DFT results

RhF3 (R-3c, #167) by optB88-vdW//rev-vdW-DF2 (remark: not checked against measurements) -> harmonic formation enthalpy at 298 K relative to solid Rh and gaseous F2 at 1 bar -1.685 eV per atom
ZrBr3 (P63/mcm, #193) by optB88-vdW//rev-vdW-DF2 (remark: not checked against measurements; has imaginary modes; open d shells are described poorly without a U) -> harmonic formation enthalpy at 298 K relative to solid Zr and gaseous Br2 at 1 bar -1.702 eV per atom
Ti5P3 (Pnma, #62) by optB88-vdW//rev-vdW-DF2 (remark: not checked against measurements) -> ΔH_f(298 K) from Ti(s) and P(s, black), harmonic approximation -1.139 eV per atom
palladinite (PdO) by RPBE//rev-vdW-DF2 (remark: not checked against measurements; counts from a falsely ferromagnetic state of an element) -> harmonic formation enthalpy at 298 K relative to solid Pd and gaseous O2 at 1 bar -0.309 eV per atom